DFT results

With r2SCAN+rVV10, we obtain for C17H38N4O3 (space group P1) a volume of 7.8 Å³ per atom.
Calculations on Fe1 Rh4 Ti5 (space group P4/mmm) with DFT-r2SCAN yield a field gradient Vzz (Fe) of 2.65 ×10²¹ V/m² and a field gradient's asymmetry (Fe) of 0.00.
Calculations on Bi1 Gd3 O3 (space group C2/m) with DFT-r2SCAN yield a bulk over shear modulus of 2.23, a longitudinal sound speed of 4.21 km/s, a transverse sound speed of 2.23 km/s, a mean sound speed of 2.49 km/s, a Debye temperature of 275 K and a minimum lattice thermal conductivity of 0.66 W/(m K).
With r2SCAN+rVV10, we obtain for Cl6 Rb1 Sc1 Sn1 (space group P312) a nearest neighbours (Sc–Cl) of 2.50 Å, a nearest neighbours (Sn–Cl) of 2.82 Å and a nearest neighbours (Rb–Cl) of 3.23 Å.
Calculations on Au6Zn6Ga (space group P6/mmm) with DFT-r2SCAN yield an interband ε2 (0.5 eV) of 132, an interband ε2 (0.75 eV) of 74, an interband ε2 (1 eV) of 55, an interband ε2 (1.25 eV) of 46, an interband ε2 (1.5 eV) of 33 and an interband ε2 (2 eV) of 19.
Calculations on Te1 Ti2 Zr1 (space group Cmcm) with DFT-r2SCAN (remark: metallic, and in good metals electrons carry most of the heat) yield a bulk over shear modulus of 2.15, a longitudinal sound speed of 5.46 km/s, a transverse sound speed of 2.93 km/s, a mean sound speed of 3.27 km/s, a Debye temperature of 359 K and a minimum lattice thermal conductivity of 0.86 W/(m K).
Calculations on MgNb4Ru5 (space group P4/mmm) with DFT-r2SCAN yield a wavelength (dip in reflectance) of 740 nm and a reflectance (dip in reflectance) of 52 %.
Calculations on Li2Cr3(P2O7)2 (space group P-1) with r2SCAN+U shifted to the HSE06 gap yield an onset of direct absorption at 1 per μm of 4.72 eV, a theoretical onset above band gap of 0.09 eV, an onset of direct absorption at 10 per μm of 7.24 eV, a direct absorption at 589 nm of 0.00 per μm and an efficiency of an ideal solar cell 0.5 μm thick by direct absorption of 0.0 %.